Task: estimate the DFT-r2SCAN result for GeO2 in Ama2, #40.
Answer: elastic constant (C44) 19.5 GPa, elastic constant (C55) 17.2 GPa and elastic constant (C66) 18.9 GPa